Calculated properties

| formula | symmetry | case | functional | result | experimental value |
|---|---|---|---|---|---|
| Ba3Zn3Ga2 | Cmcm | - | r2SCAN meta-GGA | theoretical density 5.33 g/cc; energy above the convex hull of competing phases 35 meV per atom; atomisation energy per atom 2.35 eV per atom; density of states at the Fermi energy 0.62 per eV per atom | - |
| Al₈Ag₈OS₁₅ | C2, no. 5 | no spin | r2SCAN meta-GGA | theoretical density 3.92 g/cc; atomisation energy per atom 4.06 eV per atom | - |
| MnCa₁₇Ba₉O₂₇ | P3m1, no. 156 | - | r²SCAN0 | theoretical density 4.70 g/cc; energy above the convex hull of competing phases 104 meV per atom | - |
| LiBO2 | I-42d | - | r2SCAN meta-GGA | theoretical density 2.90 g/cc; energy above the convex hull of competing phases -25 meV per atom; atomisation energy per atom 5.92 eV per atom | LiBO2 (phase not stated): density 2.18 g/cm³ (298 K, monoclinic) |
| In₂Ba₃ | C2/c, no. 15 | - | r²SCAN+rVV10 | theoretical density 5.19 g/cc; energy above the convex hull of competing phases -5 meV per atom; atomisation energy per atom 2.90 eV per atom; density of states at the Fermi energy 0.67 per eV per atom | - |
| Ga₁₆Sr₈S₃₁ | P1, no. 1 | - | r2SCAN meta-GGA | theoretical density 3.55 g/cc; energy above the convex hull of competing phases 26 meV per atom; atomisation energy per atom 4.10 eV per atom | - |
| Ca2Ni3Ga5 | Ibam | - | r2SCAN meta-GGA | theoretical density 6.02 g/cc; energy above the convex hull of competing phases 35 meV per atom; atomisation energy per atom 3.72 eV per atom; density of states at the Fermi energy 0.43 per eV per atom | - |
| Pd₁₆B₃ | C2/c, no. 15 | - | r2SCAN meta-GGA | theoretical density 10.91 g/cc; energy above the convex hull of competing phases 0 meV per atom; atomisation energy per atom 4.65 eV per atom; density of states at the Fermi energy 0.33 per eV per atom | - |